According to r²SCAN, Ag₂CuBa₆ (No. 14) has an average partial charge on barium by Bader partitioning of 0.78 e, an average partial charge on copper by Bader partitioning of -1.45 e and an average partial charge on silver by Bader partitioning of -1.62 e. At the r²SCAN level, ZnAg₂F₈ (No. 124) shows a band-gap shift per unit pressure of -14.7 meV/GPa, a theoretical hydrostatic deformation potential of the gap (dE_g/dlnV) of 0.57 eV, a theoretical direct-gap volume deformation potential aV of 0.57 eV and a bulk modulus B of 38.9 GPa. According to r²SCAN, Ni₅Sc₂B₄ (No. 5) has a reflectance at 450 nm of 45 %, a reflectance at 550 nm of 52 %, a reflectance at 633 nm of 55 % and a reflectance at 650 nm of 55 %. At the r²SCAN level, V2CoPt6 (Fmmm) shows a formation energy per atom of -0.47 eV per atom.